Cd4STeSe2 in No. 7
functional: r²SCAN+SOC
remark: doubtful: it includes the strain energy of another functional's geometry
energy of mixing from Cd4SSe3 and Cd4STe3 in the Pmn21 structure: 5.394 meV/atom